Computed values

HSE run on SiS₂ in P6₃22, no. 182 finished: minimum optical phonon frequency ω_min at the Γ point (imaginary modes negative) = -171.8 cm^-1
MACE-MPA-0 (machine-learned potential) run on NaBiSe₂ in R-3m, no. 166 finished: minimum optical phonon frequency ω_min at the Γ point (imaginary modes negative) = 71.35 cm^-1
r²SCAN run on MnPt₅ in Cmmm, no. 65, +2% biaxial (010) strain at constant perpendicular cell length finished: minimum optical phonon frequency ω_min at the Γ point (imaginary modes negative) = 85.61 cm^-1
GGA-PBEsol run on MgBeSn₂P₂As₂ in P1, no. 1, +2% isotropic strain within the (001) plane finished: minimum optical phonon frequency ω_min at the Γ point (imaginary modes negative) = 75.34 cm^-1
PET-OMAD-S (machine-learned potential) run on K₂CdBr₂Cl₂ in C2/m, no. 12, -1.5% isotropic strain within the (001) plane finished: minimum optical phonon frequency ω_min at the Γ point (imaginary modes negative) = 51.00 cm^-1
r²SCAN run on Cs3KAu2P2 in Pm finished: minimum optical phonon frequency ω_min at the Γ point (imaginary modes negative) = 30.44 cm^-1
GGA-PBEsol run on PbSb₂SnO₆ in R3, no. 146 finished: minimum optical phonon frequency ω_min at the Γ point (imaginary modes negative) = -26.32 cm^-1, average high-frequency dielectric constant = 4.485, orientationally averaged refractive index in the long-wavelength limit = 2.118, Δn (n_e − n_o) = -0.038
GGA-PBEsol run on SrPbF6 in R-3 finished: minimum optical phonon frequency ω_min at the Γ point (imaginary modes negative) = 71.78 cm^-1, average high-frequency dielectric constant = 2.836, orientationally averaged refractive index in the long-wavelength limit = 1.684, Δn (n_e − n_o) = 0.092